| Formula | Case | Functional | Remark | Result |
|---|---|---|---|---|
| otherwise hydrogen-terminated Si(001) 2x1 surface | reaction SiH4(g) → SiH3* + H* (dissociative adsorption) at neighbouring atoms of two dimers in one row (bare Si and bare Si), surface cell area 2.36 nm² | HSE06-D3(BJ)//r2SCAN+rVV10 | not checked against measurements | adsorption energy before reaction (negative if bound) -0.36 eV; E(product) − E(separated reactants) -2.61 eV |
| SiO2(101) (α-cristobalite) with a surface hydroxyl density of 4.9 nm⁻² in the form of single silanols | etch step (*CH2)(*O)2SiF + HF(g) → (*O)2SiF2 + *CH3 (HF breaking the Si-C back bond; CH2 in place of one of the site's O neighbours), surface unit cell of 1.63 nm² | ωB97M-V//r2SCAN+rVV10 with a CCSD(T) cluster correction | not checked against measurements | adsorption energy before reaction (negative if bound) -0.62 eV; energy of the product relative to the separated reactants -0.58 eV |